First-principles data

Formula	Case	Theory	Average in-plane Young's modulus Y2D [N/m]
AlBP2	sheet	PBE+D3	82.85
CrCl₃	2D sheet	CHGNet 0.3.0 (machine-learned potential)	29.03
Mo3Se5S	sheet	Stillinger-Weber (force field)	100.8
MoSTe	2D sheet	PBEsol	110.2
Pb₃I₅Cl	2D sheet	MACE-MPA-0 (machine-learned potential)	14.81
BP	2D sheet	MACE-MPA-0+D3(BJ) (machine-learned potential)	104.0
Al₂SeS	2D sheet	PET-OMat-S (machine-learned potential)	69.85
NbS2	sheet	optB88-vdW	88.00